Q: What does HSE06 hybrid DFT give for a P(O) center in MoOCl3 (molybdenum oxytrichloride) (space group C2, #5) (substituted fraction x = 1/6)?
A: The calculated largest eigenvalue gap in the neighborhood of the Fermi level is 1.995 eV, the calculated highest occupied to lowest unoccupied eigenvalue gap is 1.995 eV, the total magnetic moment per cell is 5 μ_B and the largest single-site spin moment (m_max) is 0.849 μ_B.